Computed values

HSEsol run on GaLaN2 (space group I-42d, No. 122) finished: theoretical bandgap energy = 2.92 eV